Relaxed structures from a DFT study of a free-standing 1.25 nm diameter [0001] nanowire of Pd2Al3 (P-3m1); 40 atoms per repeat

They can include metastable forms, forms that only their symmetry keeps from distorting, and reference structures, such as a clean host or a free molecule. Many lattices were held, and may come from another functional.

A wire (24 Al and 16 Pd atoms), relaxed in PBEsol:
40
Lattice="5.1589 0 0 0 23.2 0 0 -11.6 20.0918" pbc="T F F"
Al 0.164 4.775 4.684
Pd 0.793 6.841 5.836
Al 3.327 6.899 5.844
Pd 0.79 2.704 5.858
Al 3.313 2.653 5.909
Al 1.815 4.786 7.017
Al 1.832 8.89 6.993
Pd 4.366 8.925 7.039
Al 1.771 0.679 7.09
Pd 4.309 0.686 7.093
Pd 4.308 4.77 7.069
Al 0 6.861 8.207
Al 0.018 2.69 8.25
Al 4.995 10.956 8.252
Al 3.313 0.644 9.389
Al 3.307 4.755 9.442
Pd 0.851 8.893 9.45
Al 3.344 8.93 9.41
Pd 0.79 0.625 9.459
Pd 0.813 4.775 9.454
Pd 4.308 2.707 10.642
Al 1.852 6.846 10.649
Pd 4.346 6.825 10.638
Pd 4.369 10.975 10.633
Al 1.815 2.67 10.682
Al 1.846 10.956 10.703
Al 0.164 0.644 11.839
Al 5.141 8.91 11.842
Al 0 4.739 11.884
Pd 0.85 6.83 13.022
Pd 0.849 10.914 12.998
Al 3.388 10.921 13.002
Pd 0.793 2.675 13.053
Al 3.327 2.71 13.099
Al 3.344 6.814 13.075
Al 1.832 4.701 14.248
Al 1.846 8.947 14.183
Pd 4.369 8.896 14.234
Pd 4.366 4.759 14.256
Al 4.995 6.825 15.408

A wire (24 Al and 16 Pd atoms), relaxed in r2SCAN:
40
Lattice="5.1589 0 0 0 23.2 0 0 -11.6 20.0918" pbc="T F F"
Al 0.15 4.758 4.685
Pd 0.804 2.695 5.849
Pd 0.795 6.835 5.823
Al 3.329 6.9 5.849
Al 3.326 2.639 5.898
Al 1.815 4.78 7.006
Al 1.829 8.885 6.995
Pd 4.364 8.94 7.038
Al 1.79 0.67 7.084
Pd 4.317 0.663 7.08
Pd 4.301 4.762 7.071
Al 0.021 2.673 8.241
Al 0 6.865 8.202
Al 5.009 10.964 8.268
Al 3.326 0.627 9.382
Al 3.305 4.757 9.444
Al 3.344 8.943 9.409
Pd 0.804 0.613 9.456
Pd 0.822 4.772 9.453
Pd 0.858 8.896 9.457
Pd 4.301 2.704 10.635
Al 1.854 6.843 10.648
Pd 4.337 6.828 10.639
Pd 4.355 10.987 10.636
Al 1.815 2.657 10.683
Al 1.833 10.973 10.71
Al 0.15 0.636 11.824
Al 0 4.735 11.89
Al 5.137 8.927 11.851
Pd 0.858 6.838 13.021
Pd 0.842 10.937 13.012
Al 3.369 10.93 13.008
Pd 0.795 2.66 13.054
Al 3.329 2.715 13.097
Al 3.344 6.82 13.086
Al 1.829 4.7 14.243
Pd 4.355 8.905 14.243
Al 1.833 8.961 14.193
Pd 4.363 4.765 14.269
Al 5.009 6.842 15.407
